Computed values

When Pd at the Σ11 (113)[1-10] symmetric tilt grain boundary of fcc Cu (one solute per 0.85 nm² of boundary area) is calculated with RPBE (remark: the same calculation in r2SCAN missed its lab check), the ΔE_seg for the most stable segregation site, bulk Cu substitutional reference (negative = attractive) is -0.10 eV.

When Pt segregated to the coincidence interface between Cu(111) and Ru(0001) (substituting on the most open Cu site, one solute atom per 0.72 nm², matched at 13:12 surface cells, rotated by 16.1°, Ru strained by -2.7% and -2.7%) is calculated with r2SCAN meta-GGA (remark: not checked against measurements; an idealized interface, with no sites tried inside the Ru), the segregation energy from substitutional solution in bulk copper (negative when the solute is bound) is 0.14 eV.

When Ru at the Cu(001)/TiN(001) coincidence interface (solute coverage 1 atom per 0.83 nm², 13:9 coincidence cell, 33.7° rotation, TiN strained 1.5% and 1.5%) is calculated with RPBE (remark: not checked against measurements; an idealized interface, with no sites tried inside the TiN), the ΔE_seg for the most stable segregation site, bulk Cu substitutional reference (negative = attractive) is -0.89 eV.

When fluorine at the coincidence-lattice interface of copper (111) with the (0001) face of β-phase Si3N4 (solute replacing the most compressed Cu atom, one per 0.50 nm², 9:1 surface-cell coincidence, 0° rotation, strain on Si3N4 -0.3% and -0.3%) is calculated with r2SCAN meta-GGA (remark: not checked against measurements; an idealized interface, with no sites tried inside the Si3N4; the solute relaxes over 1 Å off that site), the segregation energy from substitutional solution in bulk copper (negative when the solute is bound) is -0.26 eV.

When Sn at the Cu(111)/3C-SiC(111) coincidence interface with Si-terminated SiC (solute coverage 1 atom per 0.72 nm², 13:9 coincidence cell, 13.9° rotation, SiC strained -1.4% and -1.4%) is calculated with r2SCAN meta-GGA (remark: not checked against measurements; an idealized interface, with no sites tried inside the SiC), the ΔE_seg for the most stable segregation site, bulk Cu substitutional reference (negative = attractive) is -0.29 eV.

We ran r2SCAN meta-GGA on Zn at the Cu(111)/bcc Ta(110) coincidence interface (substituting on the most compressed Cu site, one solute atom per 0.78 nm², matched at 14:10 surface cells, rotated by 10.2°, Ta strained by 3.1% and -2.7%) (remark: not checked against measurements; an idealized interface, with no sites tried inside the Ta) and found that its segregation energy from substitutional solution in bulk copper (negative when the solute is bound) is 0.03 eV.

We ran r2SCAN meta-GGA on Al at the coincidence interface of Cu(111) with N-terminated WC-type TaN(0001) (substituting on the most open Cu site, one solute atom per 0.66 nm², matched at 4:3 surface cells, rotated by 30°, TaN strained by -0.6% and -0.6%) (remark: not checked against measurements; an idealized interface, with no sites tried inside the TaN) and found that its segregation energy from substitutional solution in bulk copper (negative when the solute is bound) is 0.01 eV.

When Cl at the Cu(111)/α-Al2O3(0001) coincidence interface with Al-terminated α-Al2O3 (on the most loosely packed Cu site, 0.72 nm²/solute, 13:4 matched surface cells, rotated 13.9°, Al2O3 strained by -4.2%/-4.2%) is calculated with r2SCAN meta-GGA (remark: not checked against measurements; an idealized interface, with no sites tried inside the Al2O3; the cell's two interfaces act on each other across the thin layer), the segregation energy from substitutional solution in bulk copper (negative when the solute is bound) is -1.40 eV.

We ran DFT (PBEsol) on aluminum at the commensurate interface between Cu(111) and the Ta-terminated (0001) surface of trigonal Ta2N (solute coverage 1 atom per 0.72 nm², 13:9 coincidence cell, 13.9° rotation, Ta2N strained -1.2% and -1.2%) (remark: not checked against measurements; an idealized interface, with no sites tried inside the Ta2N) and found that its ΔE_seg for the most stable segregation site, bulk Cu substitutional reference (negative = attractive) is -0.06 eV.

We ran r2SCAN meta-GGA on Pd at the coincidence interface of Cu(111) with O-terminated α-quartz SiO2(0001) (substituting on the most compressed Cu site, one solute atom per 0.66 nm², matched at 4:1 surface cells, rotated by 0°, SiO2 strained by 2.8% and 2.8%) (remark: not checked against measurements; an idealized interface, with no sites tried inside the SiO2) and found that its segregation energy from substitutional solution in bulk copper (negative when the solute is bound) is 0.08 eV.

When interfacial Zr in the Cu(111)/two-layer graphene coincidence supercell (substituting on the most compressed Cu site, one solute atom per 0.66 nm², matched at 12:13 surface cells, rotated by 16.1°, graphene strained by -1.5% and -1.5%) is calculated with r²SCAN+rVV10 (remark: not checked against measurements; an idealized interface, with no sites tried inside the graphene), the segregation energy from substitutional solution in bulk copper (negative when the solute is bound) is -0.10 eV.

We ran DFT (PBEsol) on Mn at the coincidence interface of Cu(111) with N-terminated wurtzite AlN(000-1) (one solute atom per 0.72 nm², matched at 13:9 surface cells, rotated by 13.9°, AlN strained by -2.2% and -2.2%) (remark: not checked against measurements; an idealized interface, with no sites tried inside the AlN) and found that its ΔE_seg for the most stable segregation site, bulk Cu substitutional reference (negative = attractive) is -0.89 eV.

When Sn segregated to the coincidence interface between Cu(111) and Ti(0001) (one solute atom per 0.66 nm², with Ti strained -0.6% and -0.6% to fit a 4:3 surface-cell match at 30° rotation) is calculated with r2SCAN meta-GGA (remark: not checked against measurements; an idealized interface, with no sites tried inside the Ti), the ΔE_seg for the most stable segregation site, bulk Cu substitutional reference (negative = attractive) is -0.25 eV.